Calculated properties

[SCAN0] Ba₆ZrS₈ (Fm3̄m): calculated widest gap near the Fermi level = 4.087 eV, calculated gap between filled and empty levels = 4.087 eV